BeCd3S4 [P-43m, no. 215], (001) plane strained biaxially by +1%
functional: r2SCAN
lowest zone-center optical phonon frequency (negative if imaginary): 56.62 cm-1
mean clamped-ion dielectric constant: 5.428
directionally averaged long-wavelength refractive index: 2.330
birefringence (ne − no): -0.015

MoPt2Au [P4/mmm], on the lattice of MoPt2Cu
functional: SevenNet-l3i5 (machine-learned potential)
lowest zone-center optical phonon frequency (negative if imaginary): 80.73 cm-1

BeMg4S3Te2 [R3m, no. 160]
functional: PBEsol
lowest zone-center optical phonon frequency (negative if imaginary): 19.60 cm-1

MgRhNi2C [P4/mmm, no. 123]
functional: PET-OMat-S (machine-learned potential)
lowest zone-center optical phonon frequency (negative if imaginary): 132.4 cm-1

Sr2CaNi3Si6 [C2/m, no. 12]
functional: PBEsol
lowest zone-center optical phonon frequency (negative if imaginary): 89.91 cm-1

Ba2CoGa [R3m, no. 160], +1% [11-20] uniaxial strain
functional: r2SCAN
lowest zone-center optical phonon frequency (negative if imaginary): 30.64 cm-1

chalcopyrite zinc tin phosphide
functional: LDA
lowest zone-center optical phonon frequency (negative if imaginary): 83.02 cm-1

CuCdAlS3 [Cm]
functional: HSE06
lowest zone-center optical phonon frequency (negative if imaginary): 61.85 cm-1

ZrTiAu [I4mm, no. 107]
functional: PET-OMat-S (machine-learned potential)
lowest zone-center optical phonon frequency (negative if imaginary): 104.7 cm-1

Ti3Au [P4/mmm, no. 123], under biaxial strain of +2% in the (001) plane, other dimensions fixed
functional: EAM (force field)
remark: doubtful: it relaxed to a cell whose proportions differ from the given one's by over 8%
lowest zone-center optical phonon frequency (negative if imaginary): 75.14 cm-1

ZrVNbN3 [P3m1, no. 156], in the ZrTiNbN3 lattice
functional: HSE06
lowest zone-center optical phonon frequency (negative if imaginary): 91.41 cm-1

C54-titanium disilicide, under biaxial strain of -3.6% in the (001) plane, other dimensions fixed
functional: PBEsol
lowest zone-center optical phonon frequency (negative if imaginary): 203.2 cm-1

NiPtB2 [I-4m2, no. 119], at 4.5 GPa
functional: PET-MAD-S 1.6 (machine-learned potential)
lowest zone-center optical phonon frequency (negative if imaginary): 168.8 cm-1

LaScCu2O2Te2 [P4mm], on the lattice of YScCu2O2Te2
functional: PBEsol
lowest zone-center optical phonon frequency (negative if imaginary): 60.14 cm-1

magnesium peroxide [Pa-3, no. 205], (001) plane strained biaxially by -3%
functional: r2SCAN
lowest zone-center optical phonon frequency (negative if imaginary): 215.8 cm-1

Pb2Zn2STe2Se [Pm, no. 6]
functional: PBEsol
lowest zone-center optical phonon frequency (negative if imaginary): 24.72 cm-1